Simulation summary

compound; system; theory; remark; result
isolated neutral Fe–In atom pair; lowest electronic state found; scalar-relativistic r2SCAN; -; "energy spacing of the two most stable electronic configurations identified at an interatomic distance of 0.45 Å 0.06 eV; energy spacing of the two most stable electronic configurations identified at an interatomic distance of 0.8 Å 0.93 eV; energy spacing of the two most stable electronic configurations identified at an interatomic distance of 0.9 Å 0.07 eV; energy spacing of the two most stable electronic configurations identified at an interatomic distance of 1 Å 0.59 eV; energy spacing of the two most stable electronic configurations identified at an interatomic distance of 1.1 Å 0.17 eV; energy spacing of the two most stable electronic configurations identified at an interatomic distance of 1.2 Å 0.36 eV"
clean (100) surface of TiN; "bis(cyclopentadienyl)ruthenium adsorbed on a full inhibitor layer of butylphosphonic acid (bound by BuPO3H2 → PC4H10O3* + ½ H2; 5.6 per nm²), 1.78 nm² cell"; transition-state theory on r2SCAN+rVV10; "not checked against measurements; its electronic state is in doubt; with estimated vibrations"; log10[k_des,mol (s⁻¹)] at 150 °C 12.3
gaseous Sn(OH)(dmap); name: (1-dimethylamino-2-propoxo)(hydroxo)tin; binary-encounter-Bethe (BEB) theory on Hartree-Fock orbitals with an ωB97M-V threshold; not checked against measurements; "maximum of the total ionization cross section σ_ion(E) for electron collisions 21.6 Å²; electron energy at which the ionization cross section peaks 78 eV"
amorphous SiO2 with 4.1 OH per 100 Å² of surface; "bis(cyclopentadienyl)dimethylhafnium adsorbed on a full inhibitor layer of bis(dimethylamino)dimethylsilane (bound by SiMe2(NMe2)2 + H* → SiC4H12N* + C2H7N; 2.1 per nm²), less one molecule per cell,, 1.45 nm² cell"; transition-state theory on optB88-vdW//r2SCAN+rVV10; "not checked against measurements; one patch of a glass that a learned potential made; the reference layer relaxed to a lower form; the slab has a lower form; with estimated vibrations"; "Arrhenius Ea for molecular desorption at 250 °C 0.99 eV; log10[k_des,mol (s⁻¹)] at 150 °C 6.0; log10[k_des,mol (s⁻¹)] at 250 °C 8.3; log10[k_des,mol (s⁻¹)] at 350 °C 9.8"
interstitial H in a-InGaZnO4 at a reduced density of 5.24 g/cm³; mean over sites, Fermi level at the conduction band minimum, against ½H2; HSE06 (relaxed in HSE06); "a learned potential made the glass; not checked against measurements"; "ΔEf (charge +1) -0.59 eV; energy of formation at charge -1, taking only the hydride form for charge -1 0.82 eV"
corundum (alumina); (N_O–C_O) defect complex, charge 0, spin 1/2, about C1 symmetry; HSE; -; "spin population summed over all Al atoms 0.14 electrons; spin population summed over all C atoms 0.62 electrons; spin population summed over all N atoms 0.08 electrons; spin population summed over all O atoms 0.16 electrons"
gas-phase reaction AlCl2(NMe2) → AlHCl2 + MeN=CH2; -; ωB97M(2)//PBE0-D3(BJ); "not checked against measurements; the saddle lies below the separated products"; ΔH‡ (298 K), one step 168.8 kJ/mol
Sc-doped wurtzite GaN with Sc on 25% of cation sites, confined to alternate (0001) planes; stress-free, Ga36Sc12N48 cell; r2SCAN+rVV10; -; "average Z*_Born(Ga) for directions perpendicular to c 2.70 e; mean transverse (Born) effective charge Z*T of Ga for displacement and polarization along c 2.78 e; average Z*_Born(Sc) for directions perpendicular to c 3.09 e; mean transverse (Born) effective charge Z*T of Sc for displacement and polarization along c 3.21 e; average Z*_Born(N) for directions perpendicular to c -2.80 e; mean transverse (Born) effective charge Z*T of N for displacement and polarization along c -2.89 e"
atomic Br adsorbed on Ir(111), with a quarter layer of O in fcc hollows (2×2); coverage 0.98 per nm²; vdW-DF2; not checked against measurements; "electronic adsorption energy ΔE_ads, exothermic negative -2.28 eV; adsorption energy referenced to half a gas-phase Br2 molecule -1.23 eV"
bare W(110); inhibitor layer of 1,2,4-triazole (bound by triazole → C2H3N3*), 1.48 nm² cell; RPBE//r2SCAN+rVV10; "r2SCAN+rVV10 missed its lab check on layers' densities and losses; sensitive to the site"; saturation coverage, until sites run out or further molecules gain over 2.5 eV less than the first 3.4 molecules per nm²
the gas-phase dissociative electron attachment e⁻ + AlH(vinyl) → AlH + C2H3⁻; -; PBE0-D3(BJ)//ωB97X-D3(BJ); not checked against measurements; 0 K thermochemical limit for the reaction 1.89 eV
single N-for-O substitution in an amorphous oxide with cation composition In:Ga:Zn = 2:1:3; at an O site originally bonded to Zn at 1.98 Å, Zn at 2.08 Å, In at 2.17 Å, In at 2.22 Å; HSE06 (relaxed in HSE06); "a learned potential made the glass; not checked against measurements, and a related check on crystals missed; one site in one model"; "incorporation energy of ½N2 into the O vacancy (initial charge 0, final charge -1, Fermi energy at the CBM, negative if exothermic) 0.26 eV; incorporation energy of ½N2 into the O vacancy (initial charge +2, final charge -1, Fermi energy at the CBM, negative if exothermic) 0.54 eV"
reaction W(cyclo[CCHCHCHCHCH])(C6H6)* → W(C6H6)* + cyclo[CCHCHCHCHCH]* on Si-terminated tetragonal WSi2(112); -; rev-vdW-DF2; -; "length of the breaking W-C bond in the transition state 2.63 Å; rigid-slab imaginary frequency at the first-order saddle point, given as a positive number 72 1/cm; q_Bader(ads) at the TS -0.36 e; zero-point energy contribution to the forward activation barrier 0.04 eV"
gaseous MoO2(OH)2; name: dihydroxodioxomolybdenum; ωB97X-D3(BJ); -; "Mo Hirshfeld charge 1.02 e; charge from Hirshfeld population analysis on each terminal O bound to the central Mo -0.36 e; sum of the O and H Hirshfeld charges in each hydroxo ligand -0.15 e"
SiH(CH3)3···BH2CH3 product complex formed by gas-phase ligand exchange between Si(CH3)4 and BH3; singlet; PW6B95-D3(BJ)//ωB97X-D3(BJ); not checked against measurements; 298 K enthalpy referenced to the isolated reactants -47.6 kJ/mol
wurtzite GaN with Be on 4.17% of the cation sites and Sn on 4.17% of the cation sites; stress-free, one quasi-random Ga44Be2Sn2N48 cell; HSE; not checked against measurements; "a 3.183 Å; cell length c 5.173 Å"